CsScW2O8 (space group P-3m1) by GGA-PBE => frequency of the highest optical mode at Γ in the computed cell 981.1 cm-1
NaLiTaNbO6 (space group C2) by MACE-MPA-0+D3(BJ) (machine-learned potential) => frequency of the highest optical mode at Γ in the computed cell 746.8 cm-1
trigonal TiSnSi<sub>2</sub>O<sub>8</sub> (space group P3, No. 143) by MACE-MPA-0 (machine-learned potential) => frequency of the highest optical mode at Γ in the computed cell 1125 cm-1
Sc2MgO4 (space group Fd-3m) by GGA-PBEsol => frequency of the highest optical mode at Γ in the computed cell 617.7 cm-1
rock-salt BaS (space group Fm-3m) by GGA-PBE => frequency of the highest optical mode at Γ in the computed cell 172.6 cm-1
trigonal ordered Sn<sub>0.5</sub>Si<sub>0.5</sub>O<sub>2</sub> (space group P321, No. 150) by rigid-ion Morse (force field) => frequency of the highest optical mode at Γ in the computed cell 1047 cm-1
monoclinic PbSi<sub>2</sub>Ge<sub>3</sub> (space group Cm, No. 8) by PET-OMat-S (machine-learned potential) => frequency of the highest optical mode at Γ in the computed cell 373.7 cm-1
tetragonal Ba<sub>3</sub>SrF<sub>4</sub>I<sub>4</sub> (space group I4mm, No. 107) by GGA-PBE => frequency of the highest optical mode at Γ in the computed cell 269.1 cm-1
SiGe7 (space group P-43m) by GGA-PBE (remark: doubtful) => frequency of the highest optical mode at Γ in the computed cell 343.0 cm-1
orthorhombic IrRhPt<sub>2</sub>O<sub>8</sub> (space group Pmmm, No. 47) by MACE-MPA-0 (machine-learned potential) => frequency of the highest optical mode at Γ in the computed cell 622.1 cm-1
RbCdF3 (space group Pm-3m) by GGA-PBE => frequency of the highest optical mode at Γ in the computed cell 468.2 cm-1
Ga2Al2N2AsP (space group P2) by r²SCAN => frequency of the highest optical mode at Γ in the computed cell 546.5 cm-1, enthalpy of mixing ΔH<sub>mix</sub> from the P2221 end members GaAlNAs and GaAlNP 4.207 meV atom⁻¹
inverse perovskite rubidium auride oxide by GGA-PBEsol => frequency of the highest optical mode at Γ in the computed cell 178.0 cm-1
tetragonal MoNiAl<sub>4</sub> (space group I4/mmm, No. 139) by GGA-PBEsol => frequency of the highest optical mode at Γ in the computed cell 424.3 cm-1
3C-germanium carbide by MACE-MPA-0 (machine-learned potential) => frequency of the highest optical mode at Γ in the computed cell 666.4 cm-1, enthalpy of mixing ΔH<sub>mix</sub> with respect to pure Fd-3m germanium and Fd-3m carbon 361.8 meV atom⁻¹
orthorhombic CdAsP (space group I2<sub>1</sub>2<sub>1</sub>2<sub>1</sub>, No. 24) by r²SCAN => frequency of the highest optical mode at Γ in the computed cell 364.2 cm-1, enthalpy of mixing ΔH<sub>mix</sub> from the I4122 end members CdAs<sub>2</sub> and CdP<sub>2</sub> 22.39 meV atom⁻¹
tetragonal Na<sub>2</sub>Li<sub>2</sub>BaSr<sub>3</sub>H<sub>12</sub> (space group P-4m2, No. 115) by SevenNet-l3i5 (machine-learned potential) => frequency of the highest optical mode at Γ in the computed cell 1336 cm-1
InGaPAs (space group Cm) by GGA-PBEsol => frequency of the highest optical mode at Γ in the computed cell 315.8 cm-1
tetragonal ordered Na<sub>0.5</sub>Li<sub>0.5</sub>Cl (space group P4/mmm, No. 123) by PET-MAD-S 1.6+D3(BJ) (machine-learned potential) => frequency of the highest optical mode at Γ in the computed cell 261.2 cm-1
cubic niobium-tin by PET-OMat-S (machine-learned potential) => frequency of the highest optical mode at Γ in the computed cell 189.8 cm-1
Ti2Co2SbAs (space group P-4m2) by GGA-PBE => frequency of the highest optical mode at Γ in the computed cell 304.8 cm-1, enthalpy of mixing ΔH<sub>mix</sub> from the F-43m end members TiCoSb and TiCoAs 31.39 meV atom⁻¹
monoclinic La<sub>2</sub>Pt<sub>3</sub>AuSn<sub>2</sub>Si<sub>2</sub> (space group C2, No. 5) by PET-OMat-S (machine-learned potential) => frequency of the highest optical mode at Γ in the computed cell 298.0 cm-1
ScAlO3 (space group R-3c) by MACE-MPA-0 (machine-learned potential) => frequency of the highest optical mode at Γ in the computed cell 731.5 cm-1
tetragonal Cs<sub>2</sub>SnBrClI<sub>4</sub> (space group I4mm, No. 107) by r²SCAN => frequency of the highest optical mode at Γ in the computed cell 259.6 cm-1, enthalpy of mixing ΔH<sub>mix</sub> from the I4/mmm end members Cs<sub>2</sub>SnBr<sub>2</sub>I<sub>4</sub> and Cs<sub>2</sub>SnCl<sub>2</sub>I<sub>4</sub> 0.064 meV atom⁻¹
tetragonal ordered AlAs<sub>0.5</sub>P<sub>0.5</sub> (space group P-4m2, No. 115) by vdW-DF-C09 => frequency of the highest optical mode at Γ in the computed cell 418.3 cm-1, enthalpy of mixing ΔH<sub>mix</sub> from the F-43m end members AlP and AlAs 6.763 meV atom⁻¹
WSeS, sheet by GGA-PBE => frequency of the highest optical mode at Γ in the computed cell 402.8 cm-1
tetragonal Au<sub>4</sub>Ga<sub>2</sub>Sn<sub>4</sub>BiSb (space group P-42m, No. 111) by PET-OMat-S (machine-learned potential) => frequency of the highest optical mode at Γ in the computed cell 150.9 cm-1, enthalpy of mixing ΔH<sub>mix</sub> from the P-4m2 end members Au<sub>2</sub>GaSn<sub>2</sub>Sb and Au<sub>2</sub>GaSn<sub>2</sub>Bi -0.033 meV atom⁻¹
monoclinic Sn<sub>2</sub>GeCSi<sub>8</sub> (space group Cm, No. 8) by GFN1-xTB (tight binding) => frequency of the highest optical mode at Γ in the computed cell 552.6 cm-1
tetragonal ordered Mg<sub>0.5</sub>Zn<sub>0.5</sub>O (space group P4/mmm, No. 123) by rigid-ion Morse (force field) => frequency of the highest optical mode at Γ in the computed cell 661.4 cm-1, enthalpy of mixing ΔH<sub>mix</sub> from the Fm-3m end members ZnO and MgO 3.407 meV atom⁻¹
Al3GaP4 (space group P-43m) by PET-MAD-S 1.6 (machine-learned potential) => frequency of the highest optical mode at Γ in the computed cell 430.5 cm-1, enthalpy of mixing ΔH<sub>mix</sub> from the F-43m end members AlP and GaP 0.633 meV atom⁻¹